formula; space group; method; energy spacing of the two uppermost valence bands [eV]
Cs3AcTa2O8; P-3m1; DFT-r2SCAN; 0.00
SrZrGe2O7; C2; DFT-r2SCAN; 0.16
C18H22Cl4N10O3Re2; C2/m; r²SCAN+rVV10; 0.07
MgAlF5; C2/c; DFT-r2SCAN; 0.08
C14H7N3O6; P2/c; r²SCAN+rVV10; 0.00
Li2BeH4; I-42m; DFT-r2SCAN; 0.91
In5AtBr4; C2/m; r²SCAN+rVV10; 0.77
Cs2TaF7; C2/c; DFT-r2SCAN; 0.00